{"compound": "MgLu2TiO6", "space_group": "P2_1/c", "system": "(010) slab, film thickness 11.1 Å", "method": "r2SCAN+rVV10", "CBM depth below vacuum [eV]": 2.9}
{"compound": "Li2TlAsI6", "space_group": "R-3", "system": "(11-20) slab, film thickness 10.8 Å", "method": "HSE12s", "CBM depth below vacuum [eV]": 4.1}